Within HLE17, Hg2SSe2TeZn2 in Pm is found to have a mean electron effective mass of 0.09 electron masses.

Within DFT-PBEsol, Zr2MnCo6Sn3 intermetallic in Immm is found to have a volume of 14.3 Å³ per atom.

Within GW (G₀W₀@HSE06), H4GeNCl3 in R3 (at 1 GPa) is found to have a theoretical band gap of 4.00 eV.

AlCo3In2Ir3Sc3 in Imm2 was studied in PET-OMat-S (machine-learned potential), where its shear modulus (Hill average) equals 69.29 GPa, its Young's modulus (Hill average) equals 181.2 GPa, its highest zone-centre vibration of the computed cell equals 302.9 cm⁻¹, its energy of mixing from ScIrCoAl and ScIrCoIn in the F-43m structure equals -1.119 meV/atom, its Poisson's ratio (Hill average) equals 0.307 and its longitudinal speed of sound in a polycrystal equals 4.947 km/s.

C2Hf4InSe in P-6m2 was studied in DFT-PBEsol, where its density of states within about 0.2 eV of the Fermi level equals 0.181 states/eV per atom, its shear modulus (Hill average) equals 112.0 GPa, its Young's modulus (Hill average) equals 270.4 GPa, its elastic constant C11 equals 307.0 GPa, its elastic constant C12 equals 72.64 GPa and its elastic constant C13 equals 83.87 GPa.

MoRu7 intermetallic in Cmm2 was studied in rMS-RPBEl, where its volume equals 13.7 Å³ per atom.

Within optB88-vdW, At3CsK2 in P-3m1 is found to have a theoretical band gap of 2.99 eV.

AlGeSe in R-3m was studied in r2SCAN+D3(BJ), where its hole mass (harmonic mean over directions) equals 0.211 m_e.